Computed values

The (110) surface of V3Al (P4/mmm) (4.3 Å film) was studied in SOGGA (remark: doubtful: it includes the strain energy of another functional's geometry), where its E_surf equals 2.52 J/m^2.
A thin film exposing the (11-20) face of CdInSbSe (~9 Å thick, indexed on the ordered crystal's axes, outermost Sb replaced by As) was studied in HISS+SOC, where its ionisation energy equals 5.77 eV.
Within DFT-LDA, a two-dimensional structure of ordered Hf0.6Ti0.4Se2 (C2/m) (2L) (remark: doubtful) is found to have a WF of 5.57 eV.
Ta2W3S8Se2 (P1) was studied in HISS (remark: doubtful: the average over energy may be far from the value at the Fermi level itself, and can even change the other way), where its mean density of states in a window of roughly ±0.4 eV centred on EF equals 0.156 states/eV per atom.
A (110)-oriented surface of elpasolite F6NaNiRb2 (film 11.8 angstroms in thickness) was studied in HSEsol (remark: doubtful: the result may owe much to the strain of another method's geometry), where its calculated band gap Eg equals 0.78 eV.
Within LDA+SOC, Sr-site Lu in CuSbSr (P63/mmc) (25% Lu substitution) is found to have a mean density of states in a window of roughly ±0.4 eV centred on EF of 0.359 states/eV per atom.
ClHg8I3N4 (P-3m1) was studied in r2SCAN meta-GGA, where its direction-averaged hole mass mh (harmonic mean) equals 0.630 m0.
Within DFT (PBEsol), a neutral Ni-on-Ir antisite (next to 4 Ir and 8 Ni) in Ir3Ni4 (I4/mmm) (35-atom cell) (remark: doubtful) is found to have a net spin magnetisation per cell of 3.911 Bohr magnetons.
Within r2SCAN+D3(BJ)+SOC, the (010) surface of YSc2Hf3N6 (C2/m) (4.8 Å film) is found to have a calculated band gap Eg of 0.00 eV.
Within r2SCAN meta-GGA, Pd-site Li (site 1 of 2) in Fe5Pd4Pt (P4/mmm) (12.5% Li substitution) is found to have a mean density of states in a window of roughly ±0.4 eV centred on EF of 0.648 states/eV per atom, a near-EF spin polarization of -60.04 %, a net spin magnetisation per cell of 34.27 Bohr magnetons and a maximum local spin moment of 3.269 Bohr magnetons.
Within DFT (PBEsol), a (11-20)-oriented surface of AlCu4Pt3 (R3m) (film 5.4 angstroms in thickness) is found to have a mean density of states in a window of roughly ±0.2 eV centred on EF of 0.746 states/eV per atom.
Cs2RbI3 (Immm) was studied in DFT (PBEsol), where its lowest zone-center optical phonon frequency (negative if imaginary) equals 29.72 cm^-1, its relative permittivity εr (electronic contribution, averaged over directions) equals 2.876 and its long-wavelength refractive index n∞ averaged over polarisation directions equals 1.696.
Within r2SCAN+SOC, a (100)-oriented surface of LaNRu2Si2 (I4/mmm) (film 4.1 angstroms in thickness) is found to have an E_surf of 1.96 J/m^2.
Within PET-OMat-S (machine-learned potential), Sr2IrAuIn4 (Amm2) is found to have a GH of 22.36 GPa, a VRH-averaged elastic modulus E of 58.38 GPa, an isotropic Poisson ratio (VRH) of 0.305, a speed of sound (longitudinal, polycrystalline) of 3.099 km/s, a S-wave velocity of the polycrystalline material of 1.641 km/s and a ΘD (elastic) of 185.3 K.
Within HSE06 hybrid DFT, a (100)-oriented surface of BaCaLa (P4/nmm) (film 5.9 angstroms in thickness) (remark: doubtful: it includes the strain energy of another functional's geometry) is found to have an E_surf of 0.52 J/m^2.
Within HSE06 hybrid DFT, AlGaS4Zn (I-4) is found to have a cell length a of 5.338 angstrom and a c-axis length of 10.41 angstrom.